Simulation summary

r²SCAN+rVV10 predicts that the reaction O-SiMe3* + OH → O-SiMe2(OH)* + Me (ligand's substitution by a radical; following O-H* + SiMe3(NMe2) → O-SiMe3* + HNMe2; the grafted Si is bonded to one O of the surface) on α-cristobalite SiO<sub>2</sub>(101) surface with a single-silanol density of 4.9 nm⁻² (1.63 nm² slab cell) (remark: not checked against measurements; a barrierless path may exist; other bonds change too) has an energy barrier measured from an intermediate of 1.18 eV.